Calculated properties

Ni3Cu3Sn2 [Pmm2], +2.4% biaxial strain in the (001) plane
functional: PET-OMat-S (machine-learned potential)
total energy per atom referenced to zero strain: 7.355 meV per atom
mean in-plane normal stress in the tension-positive convention: 3.577 GPa

MoRe [Pm-3m]
functional: DFT (r2SCAN)
remark: doubtful: it includes the strain energy of another functional's geometry
formation energy per atom: 0.07 eV/atom